DFT results

According to DFT (r2SCAN), Be7HgPo4Te4 in C2 has a crystal density of 6.61 g cm⁻³, an energy above the lowest-energy combination of other phases of 36 meV per atom and a cohesion energy of 3.05 eV per atom. According to DFT (r2SCAN), SrCaPd in Pnma, #62 has a crystal density of 4.35 g cm⁻³, an energy above the lowest-energy combination of other phases of 14 meV per atom, a cohesion energy of 3.15 eV per atom and a D(EF) of 0.41 per eV per atom. At the r²SCAN+rVV10 level, ordered Mg0.5Hg0.5Te in P-4m2, #115 shows a crystal density of 5.86 g cm⁻³, an energy above the lowest-energy combination of other phases of 15 meV per atom and a cohesion energy of 2.47 eV per atom. At the DFT (r2SCAN) level, scheelite SrWO4 in I41/a shows a crystal density of 6.33 g cm⁻³, an energy above the lowest-energy combination of other phases of -122 meV per atom and a cohesion energy of 6.41 eV per atom. Measurements on SrWO4 (I41/a) find a density of 6.35 g/cm³ (scheelite, calculated from X-ray cell). According to DFT (r2SCAN), C15 ZrZn2 has a crystal density of 7.41 g cm⁻³, an energy above the lowest-energy combination of other phases of -52 meV per atom, a cohesion energy of 3.25 eV per atom and a D(EF) of 0.44 per eV per atom. Measurements on it find a density of 7.16 g/cm³ (cubic). At the DFT (r2SCAN) level, CeRh2As in Pnma, #62 shows a crystal density of 9.73 g cm⁻³, an energy above the lowest-energy combination of other phases of 56 meV per atom, a cohesion energy of 5.37 eV per atom and a D(EF) of 0.97 per eV per atom. According to DFT (r2SCAN), NbFeSn in P-62m has a crystal density of 8.85 g cm⁻³, an energy above the lowest-energy combination of other phases of 165 meV per atom, a cohesion energy of 4.73 eV per atom and a D(EF) of 0.49 per eV per atom. According to r²SCAN+rVV10, Ta2CSeS in P6_3mc, #186 has a crystal density of 9.82 g cm⁻³, an energy above the lowest-energy combination of other phases of 60 meV per atom, a cohesion energy of 6.99 eV per atom and a D(EF) of 0.13 per eV per atom. At the DFT (r2SCAN) level, Sr6PbGeO2 in Cmcm shows a crystal density of 5.22 g cm⁻³, an energy above the lowest-energy combination of other phases of 9 meV per atom and a cohesion energy of 3.93 eV per atom. At the r²SCAN+rVV10 level, Mg2VS3 in P-3m1, #164 shows a crystal density of 3.19 g cm⁻³, an energy above the lowest-energy combination of other phases of 48 meV per atom and a cohesion energy of 4.50 eV per atom. According to DFT (r2SCAN), NaBaTeF in P4/nmm, #129 has a crystal density of 4.61 g cm⁻³, an energy above the lowest-energy combination of other phases of 19 meV per atom and a cohesion energy of 4.08 eV per atom. At the DFT (r2SCAN) level, Zr3Ni6Si2 in Im-3m, #229 shows a crystal density of 7.55 g cm⁻³, an energy above the lowest-energy combination of other phases of 10 meV per atom, a cohesion energy of 5.64 eV per atom and a D(EF) of 0.78 per eV per atom.